First-principles data

Compound & Symmetry & System & Theory & Remark & Result \\
\hline
Ta6MoW4Co & Imm2 & - & HSE12 & - & density of states within about 0.4 eV of the Fermi level 0.441 states/eV per atom; energy of mixing from Ta6Mo5Co and Ta6W5Co in the Immm structure 6.835 meV/atom \\
Sr$_5$Se$_4$Te & I4/m & S-for-Se substitution, site fraction 1/16 & DD-r2SCANH & - & calculated widest gap near the Fermi level 3.653 eV; calculated gap between filled and empty levels 3.653 eV \\
Ta5Rh4Pt & P4/mmm & - & MACE-MPA-0 (machine-learned potential) & - & lowest optical phonon at the zone centre (negative if imaginary) 38.24 cm⁻¹ \\
Pd$_4$Ag$_3$Cu & C2/m & Ni-for-Pd substitution, site fraction 1/16 & DFT-r2SCAN & - & lattice constant a 5.540 Å; lattice constant b 5.539 Å; lattice constant c 8.397 Å; mean distance from the doped site to its 12 nearest neighbours 2.742 Å; change in volume per atom -0.843 % \\
YRuSi(100) & P4/nmm & 6.2 Å slab & DFT-r2SCAN & - & work function 3.8 eV \\
MgAg$_2$SiS$_4$ & I-42m & - & DFT-HSE06 & - & calculated band gap 2.6 eV \\
In$_3$GaTe$_{10}$ & Cm & - & rev-vdW-DF2 & doubtful & hole mass (harmonic mean over directions) 0.419 m_e \\
Ta4C2N & R-3m & (11-20) surface, 7.8 Å film & DFT-PBEsol & - & surface energy 3.4 J/m² \\